Calculated properties

1. Ag$_{4}$Ba$_{7}$Ge$_{6}$ (Cmmm, orthorhombic): GGA-PBE average volume per atom 31.5 Å^3/atom
2. TaCuPbS$_{4}$ (I$\bar{4}$, tetragonal): r2SCAN+rVV10 D$_{calc}$ 5.98 g/cm³, decomposition energy (negative if stable) 121 meV atom⁻¹, cohesion energy 4.71 eV/atom
3. GaAs grown at 900 °C (anion share 0.4) with Be at a doping level of 10^18.45 cm⁻³: VASP (PBEsol with hybrid band edges) (remark: in holes, at the solubility limit) log10 of the doping limit per cubic centimeter 19.99
4. 3C-SiC(111) C face with a mixed CN/P (2:1) termination at a strain of +1%: VASP (HSE06) ionisation potential I$_{p}$ 10.8 eV, electron affinity χ 8.58 eV
5. W$_{2}$AlLiO$_{8}$ (C2/c, monoclinic): NEVPT2 Cr³⁺ ⁴T2 band energy 2.02 eV, Cr³⁺ ⁴T1(F) band energy 3.08 eV
6. HO–Si–NH–Si–OH surface dimer: GGA-PBE strain and crowding energy E$_{strain}$+crowding -0.36 eV per dimer
7. Ga$_{3}$CuEu (I4mm, tetragonal): r²SCAN net magnetization 0.00 μ_B/atom
8. GaSe doped to 10^19 atoms/cm³ with cadmium and to 10^16 atoms/cm³ with oxygen (grown at 900 °C, anion share 1): our DFT code (r2SCAN) log10 hole carrier concentration (cm-3) 18.30, acceptor level above the valence band maximum 0.124 eV, common logarithm of the solubility per cubic centimeter 18.03, dopant supersaturation 0.390 eV
9. Ga$_{5}$IrTi$_{3}$ (P$\bar{6}$2m, hexagonal): r²SCAN net magnetization 0.00 μ_B/atom
10. Rb$_{4}$CsF$_{5}$ (I4/m, tetragonal): r²SCAN net magnetization 0.00 μ_B/atom
11. Si: the Si(001) surface with 2 O and 4 H added, and 2 Si removed, structure 1caa3c: r²SCAN net change in energy since the start -6.55 eV
12. (2/3 CN + 1/3 I)/3C-SiC(111) (Si face): our DFT code (r2SCAN) ionisation potential I$_{p}$ 8.79 eV, electron affinity χ 7.07 eV